AuAs3Te4 (I4/mmm, #139)
functional: r²SCAN+rVV10
gold 5d occupation number per atom: 9.6
occupied Au 5d band centre relative to E_F: -4.50 eV
arsenic 4s occupation number per atom: 1.9
occupied As 4s band centre relative to E_F: -10.87 eV
arsenic 4p occupation number per atom: 3.3
occupied As 4p band centre relative to E_F: -3.69 eV

intermetallic Ni8Pt6Al (P-1, #2)
functional: r2SCAN
EFG V_zz (Al): 1.41 ×10²¹ V/m²
EFG asymmetry parameter η at the Al site: 0.26
unsigned quadrupole coupling constant (QCC) of Al: 5.01 MHz
position of the highest-frequency peak in the aluminum NQR spectrum: 1.48 MHz

cobalt gallium germanide Co3Ga3Ge (R-3m, #166)
functional: r2SCAN
cell volume per atom: 12.9 Å^3/atom

Ca2IBr3 (P-3m1)
functional: r²SCAN+rVV10
EFG V_zz (I): 1.13 ×10²¹ V/m²
EFG asymmetry parameter η at the I site: 0.00
unsigned quadrupole coupling constant (QCC) of I: 18.8 MHz
position of the highest-frequency peak in the iodine NQR spectrum: 5.64 MHz
EFG V_zz (Br): -3.08 ×10²¹ V/m²
EFG asymmetry parameter η at the Br site: 0.49